DFT results

## ThSi2-type YSi₂ (space group #141)
DFT-r2SCAN results
D_calc: 4.18 g/cc
E_hull (compound itself excluded from the hull): 78 meV per atom
cohesive energy: 5.05 eV atom⁻¹
DOS at the Fermi level: 0.42 per eV per atom
experiment: density 4.39 g/cm³ (tetragonal, theoretical density)

## CrWO₄ (space group #65)
DFT-r2SCAN results
remark: without spin-orbit coupling
calculated band gap: 0.06 eV

## γ-In2Se3 (space group P61)
Boltzmann equation in r²SCAN results
wave-like tunneling fraction of the lattice thermal conductivity at 300 K from the Boltzmann transport equation with r2SCAN: 12.00 %
κL,max/κL,min (r2SCAN, 300 K): 1.01
minimum over directions of the r2SCAN lattice thermal conductivity (LTC) at 300 K: 1.27 W/(m·K)
average frequency-normalised phonon broadening at 300 K at the r2SCAN level: 3.1 %
mean κ_lat at T = 300 K obtained by solving the phonon Boltzmann equation with r2SCAN force constants: 1.28 W/(m·K)
experiment: In2Se3 (α): thermal conductivity 1.05 W/(m K) (300 K)

## V₂Cu (space group #71)
DFT-r2SCAN results
highest magnetic moment on any atom: 1.11 μB
μ0M: 0.00 T
absolute DOS spin polarization at EF: 0.00 %